With r2SCAN meta-GGA, we obtain for O-deficient, Er-doped monoclinic ZrO2 (P21/c), 12.5% of cation sites holding Er and 3.12% of O sites empty for charge neutrality (fully relaxed Zr28Er4O62 supercell, one special quasi-random structure) (remark: not checked against measurements; a more distorted form of the stress-free polar phase is lower) an energy relative to the polar Pca21 phase of -43.8 meV per formula unit.
Calculations on the etch step (*Si)SiH3 + *Si-H → *Si-*Si + SiH4(g), where the two that stay were already bonded before the step (SiH4 leaving, with a neighbour's H; once the site has reacted with 2 H2) on mono-H-terminated Si(100)-(2×1) (one H bonded to each dimer atom) (1.18 nm^2 surface supercell) with transition-state theory on r²SCAN+rVV10 (remark: this method missed its lab check on barriers; a lower path may exist) yield a log10 of the rate constant of crossing the barrier in s⁻¹ (25 °C) of -19.9, a log10 of the rate constant of crossing the barrier in s⁻¹ (250 °C) of -5.6 and a log10 of the rate constant of crossing the barrier in s⁻¹ (600 °C) of 2.0.
Calculations on an O atom (bonded to 1 In and 2 Zn; 2.78 Å from the defect) at an O vacancy holding one H (charge -1; as H on metal; the missing O was bonded to 2 In and 2 Zn; nearest metals Zn at 1.9 Å, In at 2.1 Å, In at 2.1 Å, Zn at 2.5 Å and In at 3.2 Å) in amorphous InGaZnO_x (In/Ga/Zn molar ratio 5/1/6) with HSE06 on r²SCAN geometries (remark: such values missed their lab check; a learned potential made the glass; it may ionize in a larger cell; metals trap two of the electrons, and in HSE06 such forms are almost never as stable as charge +1) yield a quadrupole coupling C_Q of ¹⁷O of 3.67 MHz.
With r²SCAN with HSE06 band edges, we obtain for Pd on Si's site in 3C-SiC (F-43m) a zero phonon line (hole capture at charge 0) of 1.23 eV, a relaxation energy (hole capture at charge 0) of 0.24 eV, a mean phonon energy (hole capture at charge 0) of 78 meV, a lower bound on the Huang Rhys factor (hole capture at charge 0) of 3.0, a classical barrier to nonradiative capture (hole capture at charge 0) of 1.04 eV and an emission width at 300 K (hole capture at charge 0) of 0.34 eV.
With HSE06 + transition-state theory with a kT/h prefactor, we obtain for a C dangling bond (backed by three Si) near the interface of SiO2 on the polar faces of 4H-SiC (0.8 Å into the 4H-SiC from interface 2, the C face, (000-1), of 4H-SiC against SiO2, total charge 0, reaction: C-H + H′2 → C-H′ + HH′) (remark: one path at one site in one model; this method missed its lab check) a log10 of the zero-point-corrected forward rate per second (at 125 °C) of -32.5, a log10 of the zero-point-corrected forward rate per second (at 400 °C) of -13.7, a log10 of the zero-point-corrected reverse rate per second (at 125 °C) of -32.5 and a log10 of the zero-point-corrected reverse rate per second (at 400 °C) of -13.7.
Calculations on SiHCl3 + SiH2Cl2 → SiHCl2SiHCl2 + HCl (silylation, gas phase) with ωB97X-D3(BJ) yield an activation entropy at 298 K and 1 bar (from separated reactants, singlet path) of -155.1 J/(mol K) and a zero-point contribution to the activation enthalpy (from separated reactants, singlet path) of -5.3 kJ/mol.
Calculations on the first transition state in the aqueous cleavage of the Ge-O bond of GeCl3-OGeH3 (a cluster model of GeO2) by F⁻ (3 further explicit waters, etchant at 1 mol/L, associative path; at this point: Ge-F forms) with B3LYP-D4/C-PCM yield a Ge-O distance (bond to the leaving group) of 1.733 Å, a magnitude of the imaginary frequency of 48 cm-1, a Ge-F distance (forming bond) of 3.102 Å and an angle between the forming bond and the bond to the leaving group of 73 degrees.
Calculations on the reaction La(dmae)* + 2 F* → La vacancy + LaF2(dmae)(g) (dmae = 2-dimethylaminoethoxide) at a top La atom (originally bonded to 9 F) on LaF3(0001) (1.33 nm² cell) with ωB97M-V//r²SCAN+rVV10 (remark: not checked against measurements) yield a desorption energy of the etch product of 6.82 eV.
Calculations on *CCN → *C2 + *N on the Al/Co-terminated CoAl(110) facet with harmonic transition-state theory on RPBE//rev-vdW-DF2 yield a log10 of the forward rate constant in s⁻¹ (200 °C) of -7.9, a log10 of the forward rate constant in s⁻¹ (300 °C) of -4.5 and a log10 of the forward rate constant in s⁻¹ (400 °C) of -2.1.
With LAK, we obtain for CuBe2 (Fd-3m) (r2SCAN structure) a product ρλ of resistivity and mean free path (constant mean free path) of 13.4 ×10⁻¹⁶ Ω m².
Calculations on a C atom (bonded to H and 2 N; C-N 1.34 Å) of intact adsorbed 1,2,4-triazole on Ru(0001), with a quarter layer of O in hcp hollows (2×2) (coverage 0.99 per nm²) with r²SCAN on r²SCAN+rVV10 geometries yield a Bader charge of C (ground state) of 1.06 e, a Bader charge of C (with the core hole, counting its charge) of -0.23 e and an adsorbate's gain of Bader electrons with the core hole (which overstates the charge transfer) of 0.64.
Calculations on the splitting of surface-bound SiI2N(C(CH3)(NCH3))(CH3) into surface-bound SiIN(C(CH3)(NCH3))(CH3) and one I adatom on the CoSi2(111) slab terminated by silicon with rev-vdW-DF2 (remark: not checked against measurements) yield a reaction energy (each species adsorbed separately) of -0.37 eV.